Simulation summary

LiFeP (P4/nmm), under uniaxial strain of -3% in the [001] direction
functional: rSCAN
D(E) averaged from about 0.2 eV below to about 0.2 eV above E_F: 0.464 states/eV per atom